| Compound | Case | Functional | Remark | Isotropic hyperfine coupling to arsenic-75 [MHz] | ⁷⁵As dipolar hyperfine coupling A_dip (A∥ = A_iso + 2A_dip) [MHz] |
|---|---|---|---|---|---|
| gallium monoarsenide (GaAs) | Na-on-Ga substitution (Na_Ga), charge -1, spin 1/2, about C3v symmetry, nucleus: As with 3 Ga at 2.44 Å and 1 Na at 2.68 Å, with the most spin | HSE | the isotropic part lacks core polarization; in a test radical the isotropic part was over 25% off the all-electron value | 72.5 | 197 |